{"compound": "Pb2CdSnSe4(11-20) surface", "space_group": "R3m", "system": "8.4 Å film", "method": "hybrid DFT (HSE06)", "conduction band minimum below the vacuum level [eV]": 3.40}